Relaxed structures from a DFT study of S on P's site at the Ga core of the Lomer edge dislocation in GaP (F-43m)

They can include metastable forms and reference structures, such as a clean host or a free molecule. Learned potentials proposed many of the starting structures, and made any amorphous part.

The defect in the dipole's cell (Ga280P279S, charge +1), relaxed in r2SCAN:
560
Lattice="19.1433 -19.3605 -1.9294 19.1434 19.3605 1.9258 0 0 15.4207" pbc="T T T"
Ga 19.154 -17.305 -0.001
P 17.358 -15.866 -0.002
P 21.171 -15.92 -0.001
Ga 19.653 -11.768 0
Ga 23.491 -11.801 0
Ga 15.907 -11.666 -0.001
Ga 12.147 -11.503 -0.001
P 25.499 -10.467 -0.007
P 21.592 -10.388 -0.002
P 10.209 -10.25 0
P 14.077 -10.255 -0.001
P 17.819 -10.332 -0.001
Ga 8.296 -6.415 0
Ga 12.121 -6.411 -0.001
Ga 15.872 -6.305 -0.002
Ga 19.596 -6.222 -0.002
Ga 23.454 -6.212 -0.002
Ga 27.38 -6.128 -0.002
Ga 31.319 -6.127 -0.001
P 10.207 -5.157 0.001
P 6.455 -5.029 0.003
P 13.954 -5.017 -0.002
P 17.661 -4.84 -0.002
P 21.474 -4.83 -0.002
P 25.358 -4.773 -0.003
P 33.341 -4.774 -0.002
P 29.349 -4.659 -0.002
Ga 8.99 -1.207 -0.014
Ga 11.415 -1.171 -0.012
Ga 5.233 -0.861 0.027
Ga 15.112 -0.793 -0.001
Ga 1.428 -0.732 0.003
Ga 18.963 -0.719 0
Ga 22.841 -0.673 -0.002
Ga 35.85 -0.676 -0.002
Ga 26.786 -0.576 -0.002
Ga 31.91 -0.577 -0.003
P 7.335 0.431 0.07
P 18.78 -18.65 1.926
Ga 21.39 -14.551 1.927
Ga 17.579 -14.506 1.926
P 23.402 -13.201 1.925
P 19.54 -13.137 1.926
P 15.835 -12.991 1.926
Ga 10.21 -8.961 1.927
Ga 14.069 -8.963 1.927
Ga 17.823 -8.992 1.926
Ga 21.599 -8.997 1.926
Ga 25.489 -9.031 1.924
P 8.275 -7.701 1.928
P 12.142 -7.698 1.927
P 15.947 -7.619 1.926
P 19.691 -7.59 1.926
P 23.535 -7.619 1.924
P 27.419 -7.567 1.925
Ga 10.209 -3.873 1.925
Ga 6.576 -3.723 1.929
Ga 13.836 -3.706 1.923
Ga 17.472 -3.483 1.926
Ga 21.293 -3.456 1.926
Ga 25.227 -3.375 1.925
Ga 33.469 -3.376 1.926
Ga 29.348 -3.225 1.925
P 8.445 -2.425 1.927
P 11.961 -2.411 1.918
P 15.502 -2.126 1.927
P 19.293 -2.068 1.927
P 23.15 -2.035 1.926
P 35.545 -2.037 1.926
P 27.154 -1.929 1.925
P 31.543 -1.929 1.925
Ga 12.582 1.837 1.929
Ga 7.834 1.851 1.936
Ga 3.859 2.004 1.931
Ga 16.549 2.012 1.928
Ga 20.401 2.058 1.926
Ga 24.182 2.118 1.926
Ga 34.52 2.119 1.924
Ga 27.702 2.576 1.925
Ga 31 2.576 1.925
P 10.218 2.981 1.898
P 5.969 3.33 1.934
P 14.444 3.335 1.929
P 18.388 3.442 1.927
P 22.201 3.493 1.926
P 25.761 3.773 1.925
P 32.942 3.774 1.925
P 29.352 4.123 1.925
Ga 8.28 7.408 1.924
Ga 12.167 7.44 1.943
Ga 16.08 7.563 1.933
Ga 19.911 7.591 1.928
Ga 23.656 7.693 1.926
Ga 27.416 7.857 1.926
P 10.213 8.88 1.926
P 14.082 8.915 1.932
P 17.975 8.976 1.929
P 21.744 9.027 1.927
P 25.485 9.103 1.926
Ga 23.681 13.045 1.927
Ga 19.955 13.13 1.928
Ga 16.103 13.15 1.928
P 18.081 14.528 1.928
P 21.888 14.507 1.93
P 4.889 -2.163 1.957
Ga 10.213 4.456 3.848
Ga 19.162 -17.303 3.853
P 17.362 -15.867 3.853
P 21.179 -15.92 3.853
Ga 19.653 -11.769 3.853
Ga 23.49 -11.803 3.853
Ga 15.907 -11.666 3.854
Ga 12.147 -11.503 3.854
P 25.494 -10.463 3.852
P 21.592 -10.388 3.853
P 10.21 -10.251 3.854
P 14.077 -10.256 3.854
P 17.819 -10.332 3.854
Ga 8.3 -6.411 3.855
Ga 12.121 -6.407 3.854
Ga 15.871 -6.303 3.852
Ga 19.595 -6.221 3.853
Ga 23.455 -6.214 3.853
Ga 27.379 -6.129 3.853
Ga 31.319 -6.128 3.853
P 10.209 -5.15 3.853
P 6.461 -5.025 3.857
P 13.954 -5.014 3.851
P 17.661 -4.839 3.853
P 21.475 -4.831 3.853
P 25.358 -4.774 3.853
P 33.342 -4.774 3.853
P 29.349 -4.659 3.853
Ga 9 -1.185 3.853
Ga 11.421 -1.182 3.853
Ga 5.316 -0.792 3.859
Ga 15.1 -0.789 3.854
Ga 1.456 -0.72 3.856
Ga 18.956 -0.716 3.854
Ga 22.838 -0.672 3.853
Ga 35.861 -0.673 3.852
Ga 26.785 -0.575 3.853
Ga 31.915 -0.576 3.852
P 7.426 0.517 3.854
P 12.995 0.519 3.854
P 3.511 0.661 3.858
P 16.905 0.666 3.854
P 20.778 0.712 3.854
P 24.662 0.785 3.853
P 34.04 0.786 3.852
P 28.232 1.295 3.852
P 30.471 1.296 3.852
Ga 6.147 4.72 3.862
Ga 14.274 4.719 3.857
Ga 18.171 4.809 3.855
Ga 21.982 4.853 3.854
Ga 25.663 5.094 3.853
Ga 33.042 5.095 3.852
Ga 29.353 5.369 3.852
P 8.25 5.965 3.852
P 12.174 5.971 3.853
P 16.16 6.161 3.855
P 20.022 6.222 3.854
P 23.726 6.368 3.853
P 27.421 6.574 3.853
P 31.285 6.575 3.852
Ga 10.208 10.327 3.856
Ga 14.078 10.342 3.86
Ga 17.961 10.362 3.857
Ga 21.736 10.363 3.855
Ga 25.493 10.394 3.854
P 16.029 11.749 3.857
P 23.612 11.734 3.855
P 12.14 11.795 3.855
P 19.867 11.767 3.857
Ga 18.257 15.901 3.855
Ga 22.065 15.853 3.863
P 20.256 17.285 3.858
P 18.78 -18.65 5.78
Ga 21.39 -14.551 5.779
Ga 17.579 -14.506 5.78
P 23.402 -13.202 5.78
P 19.54 -13.137 5.78
P 15.835 -12.991 5.781
Ga 10.211 -8.96 5.781
Ga 14.068 -8.962 5.781
Ga 17.822 -8.991 5.781
Ga 21.599 -8.997 5.78
Ga 25.489 -9.031 5.781
P 8.278 -7.7 5.782
P 12.143 -7.696 5.781
P 15.946 -7.617 5.781
P 19.691 -7.59 5.781
P 23.535 -7.619 5.781
P 27.418 -7.568 5.78
Ga 10.209 -3.872 5.782
Ga 6.579 -3.715 5.782
Ga 13.839 -3.71 5.782
Ga 17.471 -3.482 5.781
Ga 21.292 -3.455 5.78
Ga 25.227 -3.374 5.78
Ga 33.472 -3.375 5.779
Ga 29.349 -3.225 5.78
P 8.45 -2.42 5.782
P 11.965 -2.419 5.782
P 4.916 -2.131 5.782
P 15.501 -2.125 5.781
P 19.291 -2.066 5.781
P 23.149 -2.035 5.78
P 35.551 -2.035 5.779
P 27.154 -1.929 5.78
P 31.546 -1.929 5.78
Ga 7.861 1.838 5.782
Ga 12.568 1.836 5.782
Ga 3.878 2.014 5.783
Ga 16.541 2.014 5.781
Ga 20.397 2.058 5.781
Ga 24.18 2.119 5.781
Ga 34.523 2.119 5.779
Ga 27.703 2.576 5.78
Ga 31.001 2.576 5.78
P 10.212 2.985 5.782
P 5.987 3.329 5.782
P 14.434 3.333 5.782
P 18.382 3.441 5.781
P 22.199 3.493 5.781
P 25.761 3.773 5.78
P 32.944 3.774 5.78
P 29.352 4.122 5.78
Ga 8.271 7.416 5.782
Ga 12.149 7.416 5.782
Ga 16.07 7.556 5.781
Ga 19.907 7.589 5.781
Ga 23.654 7.692 5.781
Ga 27.416 7.856 5.78
P 10.209 8.879 5.782
P 14.069 8.902 5.782
P 17.968 8.97 5.781
P 21.741 9.024 5.781
P 25.485 9.102 5.781
Ga 23.687 13.049 5.782
Ga 19.958 13.132 5.785
Ga 16.105 13.153 5.782
P 18.085 14.53 5.783
P 21.893 14.508 5.789
Ga 19.154 -17.305 7.708
P 17.358 -15.866 7.708
P 21.171 -15.92 7.707
Ga 19.652 -11.767 7.706
Ga 23.491 -11.801 7.705
Ga 15.907 -11.666 7.708
Ga 12.148 -11.503 7.708
P 25.499 -10.467 7.712
P 21.592 -10.388 7.707
P 10.21 -10.25 7.709
P 14.077 -10.255 7.708
P 17.818 -10.332 7.708
Ga 8.3 -6.412 7.709
Ga 12.121 -6.407 7.709
Ga 15.871 -6.303 7.71
Ga 19.595 -6.221 7.708
Ga 23.454 -6.212 7.707
Ga 27.38 -6.128 7.707
Ga 31.32 -6.127 7.706
P 10.209 -5.151 7.71
P 6.46 -5.025 7.707
P 13.954 -5.014 7.712
P 17.66 -4.839 7.708
P 21.474 -4.83 7.708
P 25.358 -4.774 7.707
P 33.342 -4.774 7.706
P 29.35 -4.659 7.707
Ga 9 -1.185 7.71
Ga 11.421 -1.182 7.711
Ga 5.315 -0.792 7.706
Ga 15.1 -0.789 7.708
Ga 1.456 -0.72 7.709
Ga 18.956 -0.716 7.708
Ga 22.838 -0.672 7.708
Ga 35.861 -0.673 7.707
Ga 26.785 -0.576 7.708
Ga 31.915 -0.576 7.707
P 7.426 0.517 7.71
P 12.995 0.519 7.709
P 3.51 0.661 7.707
P 16.905 0.666 7.707
P 20.778 0.712 7.708
P 24.662 0.785 7.708
P 34.04 0.786 7.706
P 28.232 1.295 7.707
P 30.471 1.296 7.707
Ga 10.213 4.455 7.715
Ga 6.147 4.72 7.702
Ga 14.274 4.719 7.706
Ga 18.171 4.809 7.708
Ga 21.982 4.853 7.708
Ga 25.663 5.094 7.707
Ga 33.042 5.095 7.707
Ga 29.353 5.369 7.707
P 8.25 5.965 7.711
P 12.174 5.971 7.711
P 16.16 6.16 7.708
P 20.022 6.222 7.708
P 23.726 6.368 7.708
P 27.421 6.574 7.708
P 31.285 6.575 7.707
Ga 10.208 10.327 7.708
Ga 14.078 10.341 7.704
Ga 17.96 10.36 7.707
Ga 21.738 10.363 7.707
Ga 25.495 10.395 7.708
P 16.029 11.748 7.707
P 23.614 11.734 7.707
P 12.14 11.794 7.709
P 19.866 11.763 7.707
Ga 18.265 15.905 7.709
Ga 22.086 15.874 7.709
P 20.267 17.292 7.708
P 18.761 -18.653 9.633
Ga 21.385 -14.551 9.63
Ga 17.576 -14.506 9.635
P 23.403 -13.199 9.634
P 19.537 -13.135 9.634
P 15.834 -12.99 9.636
Ga 10.21 -8.961 9.636
Ga 14.069 -8.963 9.636
Ga 17.823 -8.993 9.636
Ga 21.599 -8.998 9.635
Ga 25.488 -9.027 9.635
P 8.276 -7.701 9.636
P 12.143 -7.698 9.636
P 15.947 -7.62 9.637
P 19.692 -7.59 9.636
P 23.534 -7.617 9.635
P 27.42 -7.566 9.635
Ga 10.209 -3.873 9.639
Ga 6.576 -3.724 9.635
Ga 13.836 -3.706 9.64
Ga 17.472 -3.483 9.636
Ga 21.293 -3.456 9.635
Ga 25.227 -3.374 9.635
Ga 33.469 -3.376 9.634
Ga 29.348 -3.225 9.634
P 8.445 -2.425 9.636
P 11.961 -2.412 9.646
P 4.889 -2.163 9.608
P 15.502 -2.126 9.635
P 19.293 -2.067 9.635
P 23.15 -2.035 9.635
P 35.545 -2.037 9.633
P 27.154 -1.929 9.635
P 31.543 -1.93 9.634
Ga 12.582 1.837 9.634
Ga 7.834 1.851 9.628
Ga 3.859 2.004 9.634
Ga 16.549 2.012 9.634
Ga 20.401 2.057 9.635
Ga 24.182 2.118 9.636
Ga 34.52 2.118 9.634
Ga 27.702 2.576 9.635
Ga 31 2.576 9.635
P 5.969 3.33 9.63
P 14.444 3.334 9.634
P 18.388 3.442 9.635
P 22.201 3.493 9.636
P 25.761 3.773 9.635
P 32.942 3.774 9.635
P 29.352 4.122 9.635
Ga 8.279 7.408 9.64
Ga 12.167 7.44 9.62
Ga 16.079 7.562 9.63
Ga 19.911 7.59 9.634
Ga 23.656 7.692 9.635
Ga 27.417 7.856 9.635
P 10.213 8.88 9.637
P 14.081 8.914 9.631
P 17.974 8.974 9.634
P 21.744 9.025 9.634
P 25.486 9.102 9.635
Ga 23.687 13.048 9.634
Ga 19.957 13.131 9.632
Ga 16.104 13.15 9.634
P 18.084 14.529 9.634
P 21.892 14.507 9.627
P 10.219 2.981 9.665
Ga 5.232 -0.862 11.537
P 7.335 0.431 11.494
Ga 10.302 4.517 11.529
Ga 6.145 4.72 11.537
Ga 14.308 4.729 11.549
Ga 19.122 -17.31 11.564
P 17.339 -15.863 11.563
P 21.117 -15.909 11.563
Ga 19.654 -11.769 11.563
Ga 23.494 -11.801 11.563
Ga 15.907 -11.666 11.564
Ga 12.148 -11.503 11.564
P 25.497 -10.461 11.563
P 21.594 -10.389 11.563
P 10.21 -10.25 11.564
P 14.078 -10.256 11.564
P 17.82 -10.333 11.564
Ga 8.296 -6.415 11.564
Ga 12.121 -6.411 11.564
Ga 15.872 -6.305 11.564
Ga 19.596 -6.222 11.563
Ga 23.454 -6.211 11.563
Ga 27.38 -6.127 11.563
Ga 31.32 -6.127 11.562
P 10.207 -5.157 11.563
P 6.455 -5.029 11.561
P 13.954 -5.017 11.565
P 17.661 -4.84 11.563
P 21.474 -4.83 11.563
P 25.358 -4.773 11.563
P 33.341 -4.774 11.562
P 29.35 -4.659 11.562
Ga 8.989 -1.207 11.577
Ga 11.414 -1.171 11.575
Ga 15.112 -0.793 11.564
Ga 1.428 -0.733 11.562
Ga 18.963 -0.719 11.562
Ga 22.841 -0.673 11.563
Ga 35.85 -0.676 11.561
Ga 26.786 -0.576 11.563
Ga 31.91 -0.577 11.562
P 13.005 0.521 11.562
P 3.474 0.647 11.556
P 16.915 0.665 11.561
P 20.784 0.711 11.562
P 24.664 0.784 11.563
P 34.032 0.785 11.561
P 28.23 1.295 11.562
P 30.469 1.295 11.562
Ga 18.185 4.81 11.561
Ga 21.988 4.853 11.563
Ga 25.666 5.095 11.563
Ga 33.041 5.096 11.562
Ga 29.353 5.369 11.562
P 8.268 5.948 11.582
P 12.223 6.011 11.554
P 16.181 6.173 11.559
P 20.031 6.225 11.562
P 23.73 6.369 11.563
P 27.422 6.575 11.563
P 31.285 6.576 11.562
Ga 10.211 10.33 11.562
Ga 14.079 10.343 11.561
Ga 17.962 10.361 11.562
Ga 21.737 10.363 11.562
Ga 25.494 10.394 11.562
P 16.031 11.749 11.563
P 23.612 11.734 11.561
P 12.142 11.796 11.563
P 19.868 11.766 11.561
Ga 18.257 15.9 11.562
Ga 22.064 15.853 11.554
P 20.256 17.285 11.558
P 18.762 -18.653 13.494
Ga 21.385 -14.551 13.496
Ga 17.576 -14.506 13.492
P 23.403 -13.199 13.492
P 19.537 -13.135 13.492
P 15.834 -12.99 13.492
Ga 10.21 -8.961 13.492
Ga 14.069 -8.963 13.492
Ga 17.823 -8.993 13.492
Ga 21.599 -8.998 13.491
Ga 25.488 -9.027 13.491
P 8.275 -7.701 13.492
P 12.142 -7.699 13.492
P 15.947 -7.62 13.492
P 19.692 -7.59 13.491
P 23.534 -7.617 13.49
P 27.42 -7.566 13.49
Ga 10.207 -3.884 13.492
Ga 6.561 -3.733 13.492
Ga 13.837 -3.709 13.492
Ga 17.473 -3.485 13.491
Ga 21.293 -3.456 13.491
Ga 25.227 -3.374 13.49
Ga 33.467 -3.377 13.49
Ga 29.348 -3.225 13.49
P 8.436 -2.444 13.492
P 11.957 -2.421 13.492
P 4.885 -2.161 13.493
P 15.503 -2.128 13.491
P 19.293 -2.067 13.491
P 23.151 -2.035 13.491
P 35.543 -2.038 13.49
P 27.154 -1.929 13.49
P 31.542 -1.93 13.49
Ga 7.21 1.546 13.492
Ga 12.763 1.856 13.492
Ga 3.756 1.985 13.493
Ga 16.599 2.012 13.491
Ga 20.419 2.057 13.491
Ga 24.188 2.118 13.491
Ga 34.508 2.117 13.489
Ga 27.703 2.576 13.49
Ga 30.997 2.576 13.49
S 10.532 3.135 13.492
P 5.832 3.374 13.492
P 14.541 3.374 13.492
P 18.42 3.449 13.492
P 22.213 3.495 13.491
P 25.764 3.774 13.491
P 32.936 3.776 13.49
P 29.35 4.124 13.49
Ga 8.277 7.422 13.492
Ga 12.167 7.444 13.492
Ga 16.08 7.562 13.492
Ga 19.912 7.59 13.491
Ga 23.656 7.692 13.49
Ga 27.416 7.857 13.49
P 10.214 8.884 13.492
P 14.083 8.916 13.492
P 17.975 8.975 13.491
P 21.744 9.026 13.491
P 25.485 9.103 13.49
Ga 23.681 13.045 13.489
Ga 16.103 13.15 13.491
Ga 19.955 13.13 13.49
P 18.081 14.528 13.49
P 21.888 14.507 13.487
P 13.006 0.521 15.422
P 3.475 0.647 15.43
P 16.915 0.665 15.421
P 20.784 0.711 15.42
P 24.664 0.784 15.419
P 34.032 0.785 15.418
P 28.23 1.295 15.418
P 30.469 1.295 15.418
Ga 6.145 4.72 15.447
Ga 14.309 4.73 15.435
Ga 18.185 4.81 15.422
Ga 21.988 4.853 15.419
Ga 25.666 5.095 15.418
Ga 33.041 5.096 15.418
Ga 29.353 5.369 15.418
P 8.269 5.948 15.402
P 12.223 6.011 15.43
P 16.181 6.173 15.425
P 20.031 6.226 15.421
P 23.73 6.37 15.419
P 27.422 6.576 15.418
P 31.285 6.576 15.418
Ga 10.211 10.33 15.421
Ga 14.079 10.343 15.422
Ga 17.962 10.361 15.421
Ga 21.736 10.363 15.419
Ga 25.493 10.394 15.419
P 16.03 11.749 15.42
P 23.612 11.735 15.418
P 12.142 11.796 15.42
P 19.867 11.766 15.419
Ga 18.253 15.899 15.419
Ga 22.061 15.852 15.419
P 20.252 17.283 15.419
Ga 10.302 4.517 15.456
